First-principles data

Within GGA-PBE, indium gallium aluminum oxide (In$_{2}$GaAlO$_{6}$) (space group R3) is found to have an average electron effective mass of 0.22 m0.
lithium silver iodide (LiAg$_{3}$I$_{4}$) (space group C2/m) was studied in PW91, where its average electron effective mass equals 0.34 m0.
Within GGA-PBEsol, GaB$_{3}$P$_{4}$ (space group Cm) (remark: doubtful: the gap is so narrow that the bands may be inverted) is found to have an average electron effective mass of 0.33 m0.
Within GGA-PBE, GeHf$_{2}$O$_{6}$ (space group C2) is found to have an average electron effective mass of 0.63 m0.
SnTi$_{3}$N$_{4}$Cl$_{4}$ (space group Cmm2) was studied in PBE+D3(BJ) (remark: doubtful), where its average electron effective mass equals 0.68 m0.
LiH2OI (space group Cmcm) was studied in PBEsol+D3, where its average electron effective mass equals 0.32 m0.
wurtzite AlN (space group P63mc) (-1.6% uniaxial strain along [0001]) was studied in LDA, where its average electron effective mass equals 0.32 m0.
yttrium niobium oxide (YNbO$_{4}$) (space group P$\bar{4}$m2) was studied in GGA-PBE (remark: doubtful), where its average electron effective mass equals 0.65 m0.
Within LDA, indium gallium aluminum phosphide (InGaAlP$_{3}$) (space group P3m1) is found to have an average electron effective mass of 0.11 m0.
Within GGA-PBEsol, ZrSiO4 (space group I41/amd) (remark: doubtful) is found to have an average electron effective mass of 2.65 m0.
ZrGeO$_{4}$ (space group P$\bar{4}$2$_{1}$m) was studied in GGA-PBE, where its average electron effective mass equals 0.77 m0.
A 2D sheet of Zr$_{2}$S$_{3}$Se (+1.6% in-plane biaxial strain) was studied in GFN1-xTB (tight binding) (remark: doubtful), where its average electron effective mass equals 5.29 m0.
Within GGA-PBEsol, tetragonal NaTaO$_{3}$ is found to have an average electron effective mass of 0.41 m0.
Within GGA-PBE, Sn$_{2}$GeSiO$_{8}$ (space group P2/m) ((001)-plane biaxial strain: +4.5%) is found to have an average electron effective mass of 0.19 m0.
yttrium aluminum indium nitride (YAl$_{3}$InN$_{5}$) (space group Imm2) was studied in r²SCAN, where its average electron effective mass equals 0.47 m0.
Within optB88-vdW, ZrSnCl6 (space group P-31m) is found to have an average electron effective mass of 2.02 m0.
Within GLLB-SC, gallium phosphide (GaP) ((001)-plane biaxial strain: -1.2%) is found to have an average electron effective mass of 0.31 m0. Measurements on GaP (F-43m) find an electron mass of 0.25 m_e (n-type, cyclotron mass, B along [100], pulsed-field cyclotron resonance).
Sn$_{2}$CN$_{4}$ (space group Aea2) was studied in RPBE, where its average electron effective mass equals 0.60 m0.
β-SiBr$_{4}$ (+1.5% uniaxial deformation along [001], cell otherwise fixed) was studied in r2SCAN+rVV10, where its average electron effective mass equals 0.69 m0.
Within GGA-PBEsol, PdSeS (space group P21/c) (-1.6% biaxial strain in the (010) plane) (remark: doubtful: the gap is so narrow that the bands may be inverted) is found to have an average electron effective mass of 0.43 m0.
Al4SbAs2P (space group P-42m) (on the lattice of Ga4SbAs2P) was studied in LDA, where its average electron effective mass equals 0.20 m0.
Within GGA-PBE, Mg$_{2}$GeSiN$_{4}$ (space group Pc) (+2.4% [100] uniaxial strain) is found to have an average electron effective mass of 0.29 m0.
Within GGA-PBEsol, delafossite CuYO2 (space group R-3m) (+6.75% shear strain between [0001] and [1-100]) is found to have an average electron effective mass of 0.67 m0.
Within PBEsol+D3(BJ), KClF4 (space group I4/mcm) is found to have an average electron effective mass of 1.57 m0.
Within r2SCAN+D3(BJ), tungsten selenide (WSe$_{3}$) (space group P4/ncc) ((001)-plane biaxial strain: -1%) is found to have an average electron effective mass of 0.33 m0.
Within PW91, rock-salt CaSe (space group Fm-3m) is found to have an average electron effective mass of 0.41 m0.
Zr$_{3}$GeO$_{8}$ (space group Amm2) was studied in GGA-PBEsol, where its average electron effective mass equals 0.74 m0.
Mo$_{2}$S$_{3}$Se (space group P3m1) (+1.2% [11$\bar{2}$0]/[0001] shear strain) was studied in GFN1-xTB (tight binding) (remark: doubtful: it relaxed to a cell whose proportions differ from the given one's by over 8%), where its average electron effective mass equals 0.81 m0.
6H-SiC (space group P63mc) (-2.4% biaxial strain in the (11-20) plane) was studied in GGA-PBEsol, where its average electron effective mass equals 0.42 m0. As measured, unstrained SiC (6H, P63mc) has an electron mass of 0.69 m_e.
cadmium zinc aluminum oxide (CdZnAl$_{4}$O$_{8}$) (space group F$\bar{4}$3m) was studied in RPBE, where its average electron effective mass equals 0.31 m0.
Within RPBE+U, γ-CuI ((111)-plane biaxial strain: -2%) is found to have an average electron effective mass of 0.20 m0. In the lab, unstrained CuI (γ, zincblende, F-43m) shows an electron mass of 0.3 m_e.
Within GGA-PBEsol, Al8C4S3O (space group R3m) (+1% biaxial strain in the (0001) plane) is found to have an average electron effective mass of 0.31 m0.